Calculated properties

InSe in P63mc, temperature: 600, bands: hse06, carriers: electrons, doping: 19; strained cells' stresses (r2SCAN+rVV10); longitudinal (P-wave) modulus fed into AMSET 48 GPa
Ga2AlN3 in Imm2; strained cells' stresses (r2SCAN); longitudinal (P-wave) modulus fed into AMSET 359 GPa
Al2TeSe2 in I41md; strained cells' stresses (r2SCAN+rVV10); longitudinal (P-wave) modulus fed into AMSET 55 GPa
MgGa2SnN4 in I-42m; strained cells' stresses (r2SCAN+rVV10); longitudinal (P-wave) modulus fed into AMSET 277 GPa
Al2Si2O7 in C2/c; strained cells' stresses (r2SCAN); longitudinal (P-wave) modulus fed into AMSET 263 GPa
Ga2SiS in I-42d; strained cells' stresses (r2SCAN); longitudinal (P-wave) modulus fed into AMSET 123 GPa
ThPtSn in F-43m; strained cells' stresses (r2SCAN); longitudinal (P-wave) modulus fed into AMSET 178 GPa
CdZnTe2 in I-42d; strained cells' stresses (r2SCAN+rVV10); longitudinal (P-wave) modulus fed into AMSET 72 GPa
MgZn2Se3 in Cmc21, temperature: 600, bands: hse06, carriers: electrons, doping: 19; strained cells' stresses (r2SCAN+rVV10); longitudinal (P-wave) modulus fed into AMSET 93 GPa
ThNiSn in F-43m; strained cells' stresses (r2SCAN); longitudinal (P-wave) modulus fed into AMSET 176 GPa
zincblende GaP in F-43m; strained cells' stresses (r2SCAN); longitudinal (P-wave) modulus fed into AMSET 165 GPa
BiInTe in Pnma, temperature: 300, bands: hse06, carriers: holes, doping: 19; strained cells' stresses (r2SCAN+rVV10); longitudinal (P-wave) modulus fed into AMSET 45 GPa
Cu2BeGeS4 in I-42m; strained cells' stresses (r2SCAN); longitudinal (P-wave) modulus fed into AMSET 147 GPa
Ga2TeSe2 in I41md, temperature: 900, bands: hse06, carriers: electrons, doping: 19; strained cells' stresses (r2SCAN+rVV10); longitudinal (P-wave) modulus fed into AMSET 55 GPa
Ga4GeSb2Se in I-42m, temperature: 600, carriers: electrons, doping: 19; r2SCAN meta-GGA; longitudinal (P-wave) modulus fed into AMSET 101 GPa
IrTe6I3 in R-3c; strained cells' stresses (r2SCAN+rVV10); longitudinal (P-wave) modulus fed into AMSET 33 GPa
As2Se3 in Pnma; strained cells' stresses (r2SCAN+rVV10); longitudinal (P-wave) modulus fed into AMSET 38 GPa
MgZn2P2 in P-3m1; strained cells' stresses (r2SCAN); longitudinal (P-wave) modulus fed into AMSET 138 GPa
LiHgI3 in Cmc21; strained cells' stresses (r2SCAN+rVV10); longitudinal (P-wave) modulus fed into AMSET 24 GPa
SrNb8O14 in Pbam, temperature: 600, bands: hse06, carriers: electrons, doping: 19; strained cells' stresses (r2SCAN); longitudinal (P-wave) modulus fed into AMSET 334 GPa
In4Se3 in Pnnm, temperature: 600, carriers: electrons, doping: 19; strained cells' stresses (r2SCAN+rVV10); longitudinal (P-wave) modulus fed into AMSET 58 GPa
MgZnTeS in R3m; strained cells' stresses (r2SCAN+rVV10); longitudinal (P-wave) modulus fed into AMSET 83 GPa
Li2InAlTe4 in I-4; strained cells' stresses (r2SCAN+rVV10); longitudinal (P-wave) modulus fed into AMSET 47 GPa
Hg3SeF4 in Cc; strained cells' stresses (r2SCAN+rVV10); longitudinal (P-wave) modulus fed into AMSET 49 GPa
Sb2AsS2 in C2/m; strained cells' stresses (r2SCAN+rVV10); longitudinal (P-wave) modulus fed into AMSET 63 GPa
Y2ScN3 in P-3m1, temperature: 300, bands: hse06, carriers: electrons, doping: 19; strained cells' stresses (r2SCAN); longitudinal (P-wave) modulus fed into AMSET 358 GPa
ZnBeTe2 in P-4m2; strained cells' stresses (r2SCAN+rVV10); longitudinal (P-wave) modulus fed into AMSET 99 GPa
HgIn4P4S in R3m; strained cells' stresses (r2SCAN); longitudinal (P-wave) modulus fed into AMSET 107 GPa
BaLa2O4 in Pnma; strained cells' stresses (r2SCAN); longitudinal (P-wave) modulus fed into AMSET 144 GPa
Cd5TeSe4 in P3m1; strained cells' stresses (r2SCAN+rVV10); longitudinal (P-wave) modulus fed into AMSET 69 GPa
2H-AgGaO2; strained cells' stresses (r2SCAN); longitudinal (P-wave) modulus fed into AMSET 225 GPa
Na2AuSb in Cmcm, temperature: 600, bands: hse06, carriers: holes, doping: 19; strained cells' stresses (r2SCAN); longitudinal (P-wave) modulus fed into AMSET 48 GPa